{"compound": "AgSbSe", "space_group": "Pnma", "system": "uniaxially strained by -0.8% along [001]", "method": "HSE06 hybrid DFT", "atomic volume [A^3/atom]": 30}
{"compound": "C12H12Cl12", "space_group": "P-1", "method": "DFT-LDA", "atomic volume [A^3/atom]": 13}
{"compound": "HgCu5", "space_group": "P-62m", "method": "DFT (PBEsol)", "remark": "without LO-TO splitting", "highest-frequency Γ mode without LO–TO splitting [cm⁻¹]": 226}
{"compound": "SOBr₂", "space_group": "P2₁/m", "method": "r²SCAN+D3(BJ)", "unit-cell edge length a [Å]": 4.218, "b lattice parameter [Å]": 11.63, "lattice parameter c [Å]": 4.351, "mass density [g/cm³]": 3.249, "mean nearest-neighbour distance [Å]": 1.869, "lattice parameter β (conventional cell) [°]": 95.48}